compound; symmetry; system; observed; theory; result
ScInN2; P4/mmm; +2.4% shear strain between [001] and [110]; -; DFT (PBEsol); "G_Hill 121.0 GPa; E_VRH 300.7 GPa; E_strain 2.780 meV atom⁻¹; shearing stress (τ) 3.125 GPa; polycrystalline Poisson's ratio ν (Hill average) 0.243"
rock-salt barium monoxide; #225; at 1.5 GPa; "BaO (Fm-3m) at ambient pressure: C12 = 48.1 GPa (single crystal, 293 K, ultrasonic); BaO (cubic, Fm-3m) at ambient pressure: shear modulus = 36 GPa (single crystal, 298 K, Hill average from single-crystal moduli), C44 = 34.4 GPa (single crystal, 298 K); BaO (rocksalt, Fm-3m) at ambient pressure: C11 = 121 GPa"; DFT (PBEsol); "G_Hill 38.85 GPa; E_VRH 101.1 GPa; stiffness matrix element C11 150.2 GPa; stiffness matrix element C12 52.45 GPa; stiffness matrix element C44 33.31 GPa"